{"formula": "TiTaPtAl5", "sg": "Pmm2", "xc": "PBEsol", "formation enthalpy [eV per atom]": -0.48}
{"formula": "AgCaIn2", "sg": "R3m", "xc": "optB88-vdW", "formation enthalpy [eV per atom]": -0.29}
{"formula": "ordered Ba0.5Sr0.5", "sg": "P-6m2", "xc": "LDA", "formation enthalpy [eV per atom]": 0.01}
{"formula": "Al2As3In2Sb", "sg": "Cm", "xc": "AM05", "remark": "doubtful: it includes the strain energy of another functional's geometry", "formation enthalpy [eV per atom]": -0.23}
{"formula": "CuRh2Ti", "sg": "P4/mmm", "xc": "HSE06", "formation enthalpy [eV per atom]": -0.66}
{"formula": "As2Bi2KRb3Sr4", "sg": "Imm2", "xc": "PBEsol", "formation enthalpy [eV per atom]": -0.72}
{"formula": "Ga4S7Sr", "sg": "C2/c", "xc": "HSE06", "remark": "doubtful: it includes the strain energy of another functional's geometry", "formation enthalpy [eV per atom]": -1.06}
{"formula": "CHf3P2", "sg": "Immm", "xc": "r²SCAN", "formation enthalpy [eV per atom]": -1.21}
{"formula": "BaSrSc4In2Ga2", "sg": "Amm2", "xc": "PET-OMat-S (machine-learned potential)", "formation enthalpy [eV per atom]": -0.27}
{"formula": "CaMg4Sn2SrZn2", "sg": "Amm2", "xc": "LDA", "remark": "doubtful: it includes the strain energy of another functional's geometry", "formation enthalpy [eV per atom]": -0.34}
{"formula": "CuSbSn", "sg": "Pmn21", "xc": "HSE06", "remark": "doubtful: it includes the strain energy of another functional's geometry", "formation enthalpy [eV per atom]": 0.08}
{"formula": "Pd2ZnZr", "sg": "I4/mmm", "xc": "r²SCAN", "formation enthalpy [eV per atom]": -0.69}
{"formula": "Ir2O6Sr", "sg": "P-31m", "xc": "r²SCAN", "remark": "doubtful", "formation enthalpy [eV per atom]": -1.39}
{"formula": "C2Mo2Zr", "sg": "Immm", "xc": "PET-MAD-S 1.6 (machine-learned potential)", "formation enthalpy [eV per atom]": -0.43}
{"formula": "BaGe2NiSn", "sg": "I4mm", "xc": "PBEsol", "formation enthalpy [eV per atom]": -0.50}
{"formula": "Au2ZnZr", "sg": "P4/mmm", "xc": "r²SCAN", "formation enthalpy [eV per atom]": -0.45}
{"formula": "ScInN2", "sg": "Pmmm", "xc": "PBEsol", "formation enthalpy [eV per atom]": -0.95}
{"formula": "AgAt4In", "sg": "I-4", "xc": "HSE06", "remark": "doubtful: it includes the strain energy of another functional's geometry", "formation enthalpy [eV per atom]": -0.81}
{"formula": "AlGa5Sb6", "sg": "C222", "xc": "r²SCAN", "formation enthalpy [eV per atom]": -0.24}
{"formula": "AgCu2PS4", "sg": "I-42m", "xc": "optPBE-vdW", "formation enthalpy [eV per atom]": -0.33}
{"formula": "NbRhPb", "sg": "F-43m", "xc": "WC", "remark": "doubtful: it includes the strain energy of another functional's geometry", "formation enthalpy [eV per atom]": -0.11}
{"formula": "HgMg2Se5Zn2", "sg": "R3m", "xc": "HSE06", "formation enthalpy [eV per atom]": -0.96}
{"formula": "RbKAuAs", "sg": "P21/m", "xc": "MS2", "remark": "doubtful: it includes the strain energy of another functional's geometry", "formation enthalpy [eV per atom]": -0.48}
{"formula": "As2CaCu2Sr", "sg": "P-3m1", "xc": "TM", "remark": "doubtful: it includes the strain energy of another functional's geometry", "formation enthalpy [eV per atom]": -0.80}